First-principles data

Within ωB97M-V/C-PCM//B3LYP-D4, neutral Si–N hydrolysis of Si(NH2)(OH)2-NHSiH3 (Si3N4 cluster model) in water (in neat water with 3 additional explicit waters, associative route) (remark: this method missed its lab check; the change with temperature is unreliable; ωB97M-V's Si-N barriers are far below those from measured etch rates) is found to have a log10 of the per-bond transition state theory rate in s⁻¹ at 80 °C in pure H2O of 2.5 and a log10 of the per-bond transition state theory rate in s⁻¹ at 160 °C in pure H2O of 2.9.
Within B2GP-PLYP-D3(BJ)//ωB97X-D3(BJ), the gas-phase dissociation TaH2Cl3 → TaH2Cl2 + Cl (remark: not checked against measurements) is found to have a 0 K bond dissociation energy of 4.23 eV.
Co2Si2Y (I4/mmm, #139) (geometry optimized at the r²SCAN level) was studied in DFT-r2SCAN, where its (ρ₀λ)_a, constant mean free path equals 18.4 ×10⁻¹⁶ Ω m², its c-axis ρ₀λ figure of merit in the constant-mean-free-path approximation equals 10.9 ×10⁻¹⁶ Ω m² and its product of bulk resistivity and electron mean free path ρ0λ (constant λ, conductivity averaged over directions) equals 14.9 ×10⁻¹⁶ Ω m².
the gas-phase dissociative electron attachment e⁻ + SeO2Br → SeOBr + O⁻ was studied in B2GP-PLYP-D3(BJ)//ωB97X-D3(BJ) (remark: not checked against measurements), where its Eth (thermochemical, 0 K) equals 1.07 eV.
One NO molecule in amorphous SiCN:H with a hydrogen content of 39 at.% (simulation cell Si36N22C28H54) (closest guest–host pair N···H at 2.12 Å, in one cell's bottleneck centred 1.95 Å from the nearest atom of the glass without the guest) was studied in PBE0-D3(BJ) on r2SCAN+rVV10 geometries (remark: not checked against measurements; the glass is a bond-switching model; the search can miss sites where the gas takes an electron or reacts), where its percolation barrier for permeation through the glass, measured from the free gas equals 0.26 eV and its Ea for diffusion (highest transition state on the easiest route through the glass vs. the most stable site) equals 0.45 eV.
The etch step (*O)2SiF2 + Cl2(g) → (*O)SiClF2 + *OCl (Cl2 breaking the Si-O back bond; once the site has reacted with 1 HF) on amorphous SiO2 terminated with free OH groups at 1.4 per nm² (Si center, neighbors before reaction F (1.58 Å), F (1.58 Å), O (1.59 Å) and O (1.60 Å), scission of the 1.59 Å bond, 1.45 nm² cell) was studied in transition-state theory on RPBE//r2SCAN+rVV10 (remark: r2SCAN+rVV10 missed its lab check on barriers; a lower path may exist; one patch of a glass that a learned potential made; one site of one small amorphous model; the surface is metastable, as it has a lower form), where its log₁₀ of the barrier-crossing rate (s⁻¹ per free site) from the gas phase at 25 °C and 1 Torr equals -47.1, its log₁₀ of the barrier-crossing rate (s⁻¹ per free site) from the gas phase at 250 °C and 1 Torr equals -26.0 and its log₁₀ of the barrier-crossing rate (s⁻¹ per free site) from the gas phase at 600 °C and 1 Torr equals -14.6.
Within transition-state theory on optB88-vdW//r2SCAN+rVV10, the reaction HfCp(NMe2)3 → Hf(C5H5)(NMe2)2* + NMe2* (HfCp(NMe2)3 = (cyclopentadienyl)tris(dimethylamido)hafnium) at a full inhibitor layer of iodoethane (bound by EtI → C2H5* + I*; 2.7 per nm²) on bare Cu(111) slab (supercell area 1.48 nm², p_gas = 10 Pa) (remark: not checked against measurements; a structure isn't fully relaxed; from a constrained structure, not a true saddle; the final products' energy is unknown; the inhibitors move aside, over an unknown barrier; with estimated vibrations) is found to have a log10 of the net rate per site in s⁻¹ at 150 °C, for this reaction in the absence of competing ones of -18.9, a log10 of the net rate per site in s⁻¹ at 250 °C, for this reaction in the absence of competing ones of -16.3 and a log10 of the net rate per site in s⁻¹ at 350 °C, for this reaction in the absence of competing ones of -14.6.
Within DD-PBE0 on HSE06 geometries, magnesium on a lattice site (Mg_{Si}) in diamond cubic silicon (charge +1, spin 3/2, about Td symmetry, nucleus: Si with 4 Si at 2.35 to 2.36 Å, 5.93 Å from the atom with the most spin, mean of 12 alike) (remark: the isotropic part lacks core polarization) is found to have a ²⁹Si isotropic hyperfine coupling constant of -3.73 MHz and a b(²⁹Si) (A∥ = a + 2b) of -1.63 MHz.
Within DFT-r2SCAN, a Zn atom (neighbours O at 1.98, 2.02, 2.07 and 2.11 Å; H at 1.78 Å; nearest metal Zn at 2.94 Å; 1.78 Å from the defect) at interstitial H (charge 0; as H on metal; nearest metals Zn at 1.7 Å, Zn at 1.8 Å, Zn at 3.1 Å, Zn at 3.3 Å and Ga at 3.3 Å) in amorphous Ga-Zn oxide (Ga:Zn = 1:5) (remark: a learned potential made the glass; the structure isn't a minimum in HSE06; the isotropic part lacks core polarization; this form is never the stable one in HSE06) is found to have an isotropic value of the ⁶⁷Zn hyperfine A tensor of -40.4 MHz, a ⁶⁷Zn hyperfine principal value (smallest in magnitude) of -33.7 MHz, an intermediate-magnitude principal value of the ⁶⁷Zn hyperfine tensor of -34.5 MHz and a largest-magnitude principal component of the zinc-67 hyperfine interaction of -53.1 MHz.
Within rev-vdW-DF2, the decomposition of surface-bound CH3OH to surface-bound CH3O and H on Mo(110) with 7.1 coadsorbed F atoms per nm² (1.12 nm² of surface per periodic cell) (remark: this method missed its lab check on clean surfaces' barriers; the barrier may be too high, as the path starts above the reactants' lowest state; the layer rearranges into a higher form than its reference, and a lower one may exist) is found to have an ETS − EIS, with the adsorbed reactant as initial state of 0.58 eV, a reverse activation energy relative to the separately adsorbed products of 1.68 eV and a change in transition-state energy from the clean surface, with both energies relative to the gas of 0.25 eV.
Within RPBE, In3Ni2 (P-3m1, #164) (remark: not checked against measurements) is found to have a λe-ph of 0.181, a transport electron-phonon coupling constant λtr along a of 0.197, a transport electron-phonon coupling strength λtr for current along c of 0.182 and an ω_log of 12.7 meV.
gaseous Ir(acac)(CO) (name: (acetylacetonato)(carbonyl)iridium) was studied in ωB97X-D3(BJ), where its q_Hirshfeld(Ir) equals 0.11 e, its net Hirshfeld charge on the acetylacetonato ligand equals -0.04 e and its charge on the carbonyl ligand from Hirshfeld population analysis equals -0.06 e.